* low-cristobalite SiO$_2$(101) (single-silanol coverage: 4.9 nm⁻²), band of the Si-O stretch of OH bonded to Si (mixed with the bend of OH bonded to Si; motion of the slab's own bonds; the higher in wavenumber of 2 such; one mode per cell) at the reacting site before the step O-SiMe3* + SiH2(NEt2)2 → O-SiH2(NEt2)* + SiMe3(NEt2) (earlier: SiMe3(NMe2) binds at O-H and loses NMe2 as HNMe2), in-plane cell area of 1.6 nm²: rev-vdW-DF2 mean internuclear distance r of the bonds taking part in the stretch 1.645 Å